According to r2SCAN meta-GGA, BaSiSe3 [C2/m] has an electron band mass of 0.73 m0. According to DFT-LDA, HfZrGe [P4/nmm] has a V/N of 18.8 Å^3/atom. According to PET-MAD-S 1.6 (machine-learned potential), Ag2Cu2TiS4 [I-42m] has a frequency of the lowest Γ-point optical mode (negative values denote imaginary frequencies) of 47.27 cm-1, a directionally averaged lattice thermal conductivity κL at room temperature of 0.696 W/m-K, a lattice thermal conductivity perpendicular to the c axis at room temperature of 0.859 W/m-K, a c-axis component of the lattice thermal conductivity tensor at room temperature of 0.371 W/m-K and a lattice thermal conductivity (κxx + κyy + κzz)/3 at room temperature with one isotope per element of 0.699 W/m-K. According to r2SCAN meta-GGA, K2YO6Br [Fm-3m] has a total (electronic + ionic) dielectric constant of 15.9. At the r2SCAN meta-GGA level, Al3NPAs [Imm2] shows a calculated lowest direct band-gap energy E_dir of 0.878 eV. According to SOGGA11-X, SrZn2As2 [P-3m1] has a calculated energy band gap of 2.70 eV. According to DFT (PBEsol), Ti2AgCu [P4mm] has a Debye temperature ΘD from the average sound velocity of 390.5 K. According to r2SCAN+rVV10, CdTiBr6 [R-3] has a heat of formation of -1.40 eV/atom. At the HSE06 hybrid DFT level, Zn2Ge2P3Bi [C2] shows a calculated energy band gap of 1.17 eV. According to DFT (PBEsol), ScAgCd2 [Fm-3m] has a DOS near EF (about ±0.2 eV) of 0.434 states/eV per atom, a mean magnitude of the group velocity on the Fermi surface of 5.716 10⁵ m/s, a VRH shear modulus G of 34.53 GPa, an E_VRH of 92.64 GPa, a C11 of 111.5 GPa and a C12 of 90.43 GPa. At the MS-PBEl level, TiV2Ga3 [Cmmm] shows a heat of formation of -0.39 eV/atom. According to optB88-vdW, Ba3SrO4 [Pm-3m] (+4.5% shear strain between [110] and [001]) has a calculated lowest direct band-gap energy E_dir of 2.192 eV.